Simulation summary

formula	space group	system	functional	remark	result	lab value
monoclinic Sn4Ni2CoAu	P2/m	-	r2SCAN	-	density of states within about 0.4 eV of the Fermi energy 0.474 states/eV per atom	-
orthorhombic zinc orthosilicate	Pbam	-	r2SCAN	-	unit-cell parameter a 4.926 Å; unit-cell edge length b 9.319 Å; c-axis lattice parameter 2.773 Å; D_calc 5.813 g/cm^3; average nearest-neighbor distance ⟨dNN⟩ 1.850 Å; minimum interatomic distance 1.793 Å	Zn2SiO4 (willemite, R-3): density = 4 g/cm³ (specific gravity)
tetragonal Cu2ThGe2	I4/mmm	(100) slab, t_film = 8.3 Å	PBEsol	-	surface energy 1.64 J/m²	-
monoclinic Ti2WNbO8	Cm	-	rSCAN	doubtful: it includes the strain energy of another functional's geometry	excess enthalpy over a mechanical mixture of Cm WTiO4 and Cm NbTiO4 -16.41 meV atom⁻¹	-
monoclinic Te5Se	C2	(100) slab, t_film = 11.8 Å	PBEsol	-	IP 5.07 eV	-
TiGeSi	C2/c	(001) surface, 4.4 Å film	PBE	-	density of states within about 0.2 eV of the Fermi energy 0.756 states/eV per atom	-
HfSiO4	Cmmm	(010) surface, 6.5 Å film	LDA	-	average nearest-neighbor distance ⟨dNN⟩ 1.814 Å; film thickness (nucleus to nucleus) 5.816 Å; minimum interatomic distance 1.713 Å	-
6H-zinc(II) sulfide	-	(10-10) slab, t_film = 4.4 Å	r²SCAN+D3(BJ)-ATM	-	IP 5.17 eV	ZnS (phase not stated): ionisation energy = 7.5 eV (photothreshold)